Calculations on intermetallic Au₄Ag₅ (I4/mmm, tetragonal) with EAM (force field) yield a bulk modulus K of 122 GPa.
Calculations on neutral Pd on the Ge site (Pd_{Ge}) in PdGeTe (P2₁3, cubic) (24 atoms per supercell) with r2SCAN+SOC yield a DOS within ~0.4 eV of EF of 0.356 states/eV per atom.
Calculations on an atomically thin sheet of Ge₉S₉AsSe₈ (closely spaced impurity pair) with DFT-HSE06 yield a DOS within ~0.4 eV of EF of 0.001 states/eV per atom.
Calculations on the (010) surface of Cd2HgTe3 (Imm2) (13.8 Å film) with r2SCAN+D3(BJ)-ATM+SOC (remark: doubtful: it includes the strain energy of another functional's geometry) yield a specific surface energy of 0.35 J/m2.
With HISS, we obtain for the (100) facet of strontium silver germanide (SrAg₄Ge₂) (Cmmm, orthorhombic) (slab thickness = 4.4 Å) a DOS within ~0.2 eV of EF of 0.302 states/eV per atom.
Calculations on chromium silver sulfide (Cr₂AgS₄) (I4₁/amd, tetragonal) with LDA+SOC yield a DOS within ~0.4 eV of EF of 0.484 states/eV per atom, a maximum site-projected spin moment of 2.618 Bohr magnetons and a maximum absolute site-resolved orbital moment m_orb of 0.024 Bohr magnetons.
With DFT-PBEsol, we obtain for ordered AlAs₀.₆Sb₀.₄ (R3m, rhombohedral) a harmonic average of the effective mass of holes over crystal directions of 0.217 m_e.
With PET-OMat-S (machine-learned potential), we obtain for intermetallic CoNiRu₂Cu₃ (Imm2, orthorhombic) a bulk modulus K of 177 GPa.
With DFT-r2SCAN, we obtain for the (100) facet of francium silver fluoride (FrAgF₅) (C2/m, monoclinic) (slab thickness = 8.9 Å) a DOS within ~0.2 eV of EF of 0.070 states/eV per atom.
With r2SCAN+rVV10, we obtain for Rh substituting for Al in RuAl2 (I4/mmm) (1 in 18) an energy of substitution of 0.73 eV.
With DFT-r2SCAN, we obtain for neutral Au on the Al site (Au_{Al}) in intermetallic ZrNiAuAl (P-6m2, hexagonal) (32 atoms per supercell) a mean radial displacement of the defect's first coordination shell (positive outward) of 0.093 angstrom and a maximum host-atom displacement of 0.095 angstrom.
With DFT-HSE06, we obtain for the (100) facet of Zn₂Ge₃O₈ (C2/m, monoclinic) (slab thickness = 14.4 Å) an EA of 2.94 eV.
With DFT-HSE06, we obtain for the (110) surface of TiNiSb (F-43m) (12.5 Å film) a DOS within ~0.2 eV of EF of 0.391 states/eV per atom.
With DFT-HSE06, we obtain for the (100) facet of yttrium cobalt germanide (YCo₂Ge₂) (P4/nmm, tetragonal) (slab thickness = 8.0 Å) a DOS within ~0.2 eV of EF of 0.356 states/eV per atom.
With DFT-PBEsol, we obtain for a neutral vacant O site (Va_{O}) in LuScB₂O₆ (R-3, rhombohedral) (40-atom supercell, referenced to the pure elements) an E_f of 6.60 eV.
Calculations on the (001) facet of intermetallic CaIrIn₄ (Pmma, orthorhombic) (slab thickness = 14.9 Å) with r2SCAN+SOC (remark: doubtful: it includes the strain energy of another functional's geometry) yield a specific surface energy of 0.93 J/m2.
With vdW-DF-cx, we obtain for the (001) facet of intermetallic CaMg₄Au₂ (P4₂/mnm, tetragonal) (slab thickness = 6.7 Å) (remark: doubtful: it includes the strain energy of another functional's geometry) a specific surface energy of 1.18 J/m2.
Calculations on the (100) surface of Pd2PtGe2 (Cmc21) (7.6 Å film) with DFT-PBEsol yield a vacuum work function of 4.73 eV.
With GAM, we obtain for a film, in (001) orientation, of intermetallic NiPt (roughly 8 Å in thickness, outermost Ni sites occupied by Fe) a total magnetic moment per atom of 1.20 μB/atom.
Calculations on Ba incorporated on the Sr sublattice (Ba_{Sr}) (12-fold site) in strontium magnesium silicide (Sr₂Mg₅Si₃) (Cmm2, orthorhombic) (1 of 6 replaced) with DFT-r2SCAN yield a DOS within ~0.4 eV of EF of 0.251 states/eV per atom.
With DFT-HSE06, we obtain for the (11-20) facet of intermetallic PdNiAuIn₂ (P3m1, trigonal) (slab thickness = 8.8 Å) a calculated Eg of 0.00 eV.
Calculations on As substituting for Se (site 2 of 4) in MgCd5Se6 (R3) (1 in 12) with PBEsol+D3(BJ) yield a calculated maximum bandgap in the neighbourhood of the Fermi energy of 0.696 eV and a calculated E_LUMO − E_HOMO of 0.000 eV.
Calculations on the (100) facet of francium sodium hydride (FrNaH₂) (P4/nmm, tetragonal) (slab thickness = 13.5 Å) with DFT-HSE06 yield a film thickness t from the outermost nuclear positions of 11.53 angstrom and a shortest nearest-neighbor distance of 2.206 angstrom.
With DFT-r2SCAN, we obtain for Mg₃InLa₂PtLi (Cm, monoclinic) (remark: doubtful: the cell and its end members may not have kept one structure) a mixing energy relative to Mg₄La₂PtLi and In₄La₂PtLi in the Amm2 structure of -11.81 meV per atom.
Calculations on Ag incorporated on the Mg sublattice (Ag_{Mg}) (13-fold site) in intermetallic Mg₂Hf₂Pt₃ (R3m, rhombohedral) (1 of 8 replaced) with DFT-r2SCAN yield an energy of substitution of 1.25 eV.
With DFT-r2SCAN, we obtain for the (100) facet of intermetallic Zr₂PtNi₂ (P4/mbm, tetragonal) (slab thickness = 6.9 Å) an average nearest-neighbor distance of 2.523 angstrom, a film thickness t from the outermost nuclear positions of 5.373 angstrom and a shortest nearest-neighbor distance of 2.425 angstrom.
Calculations on Sc substituting for Mo in beta-MoSi2 (P6222) (1 in 9) with DFT (LDA) yield a calculated E_LUMO − E_HOMO of 0.000 eV.
Calculations on the (100) surface of BaMnFeAs2 (I-4m2) (7.9 Å film) with DFT-HSE06 (remark: doubtful) yield a total magnetic moment per atom of 1.60 μB/atom.
Calculations on cesium lithium cadmium oxide (CsLiCdO₂) (C2/m, monoclinic) with DFT-r2SCAN yield a cell volume per atom of 17.4 A^3/atom.
With DFT-HSE06, we obtain for In incorporated on the Sn sublattice (In_{Sn}) in Pb₄SnS₄Se (C2, monoclinic) (1 of 5 replaced) a calculated E_LUMO − E_HOMO of 0.000 eV.
Calculations on the (11-20) facet of vanadium molybdenum chromium nitride (VMo₂CrN₄) (P-6m2, hexagonal) (slab thickness = 6.9 Å) with DFT-PBEsol yield a DOS within ~0.2 eV of EF of 0.688 states/eV per atom.
Calculations on ordered RbNaCuSb₀.₅P₀.₅ (Pm, monoclinic) with DFT-PBEsol yield an enthalpy of formation of -0.28 eV per atom.